With DFT-r2SCAN, we obtain for the (201) surface plane of Pr2NdSi2 (#127) a work function of 3.21 eV.
Calculations on the (100) surface plane of barium squarate (BaC4O4) (#140) with DFT-r2SCAN yield a surface energy of 0.33 J/m².
Calculations on BaMg2(PO4)2 (#147) with DFT-r2SCAN yield a net moment of 0.00 μB per atom.
With r2SCAN+rVV10, we obtain for Al2AsP (P-4m2) a net moment of 0.00 μB per atom.
Calculations on Ba5Bi3O11 (Amm2) with DFT-r2SCAN yield an energy of formation of -2.10 eV per atom.
Calculations on Sn5Te6 (#166) with DFT-r2SCAN yield an energy of the cheapest swap of two unlike atoms of 1.20 eV.
Calculations on the (210) surface plane of TaW4 (#87) with DFT-r2SCAN yield a surface energy of 3.67 J/m².
Calculations on the (010) surface of Ti2NbO5 (C2/m) with DFT-r2SCAN yield a work function of 3.13 eV.